Computed values

K on the Sr site in SrB4S7 (Pmn21) (substituted fraction x = 1/4) was studied in r2SCAN+rVV10 (remark: doubtful: it includes the strain energy of another functional's geometry), where its substitutional energy equals 3.37 eV.
Within PET-MAD-S 1.6 (machine-learned potential), a neutral In vacancy (site 3 of 6) in In6PAs5 (Cm) (36-atom cell, from the pure elements) is found to have a formation enthalpy of 3.92 eV.